We ran HISS on the Ga₄CuY₅ (101) surface in P4/mmm (6.8 Å film) and found that its density of states within about 0.2 eV of the Fermi level is 0.485 states/eV per atom.
When the (10-10) surface of Mg3ZnAl3Ge2 in P-62m (11.7 Å film) is calculated with DFT-HSE06, the calculated band gap is 0.00 eV.
When Ag₃SbTe₄ in C2/m is calculated with DFT (LDA), the density of states within about 0.4 eV of the Fermi level is 0.434 states/eV per atom.
We ran r2SCAN+rVV10 on the Ga₂PSb (11-20) surface in P3m1 (10.2 Å film) and found that its electron affinity is 3.90 eV.
We ran optPBE-vdW on the FeB₂ (10-10) surface in P6₃/mmc (7.2 Å film) and found that its magnetic moment is 0.07 μB per atom.
When a sheet of BiTe2 in C2/m (2 layers) is calculated with rVV10 (remark: doubtful), the hole mass (harmonic mean over directions) is 0.182 m_e.
We ran DFT-PBEsol on InAu3Sn in Pmmn and found that its formation energy is -0.15 eV per atom.
We ran DFT-r2SCAN on the ZnRhCa (010) surface in Pnma (6.6 Å film) and found that its density of states within about 0.2 eV of the Fermi level is 0.453 states/eV per atom.